Within PBEsol ΔSCF on r²SCAN+rVV10 geometries, a surface Ru atom (bonded to 6 Al and 4 Ru, and to N of the adsorbate; 0.2 Å above the adsorbate-free surface's top heavy atom) beside reacted Co(CO)3(NO) (split into C2CoNO3 (on Al and Ru) and CO (on Ru)) on bare RuAl (110) substrate (areal coverage of 1.00 per square nanometer) (remark: its lab check passed, but had no case like this; other products may be lower) is found to have a core-level Ru 3d5/2 binding-energy shift (relative to the substrate's own line) of 0.62 eV.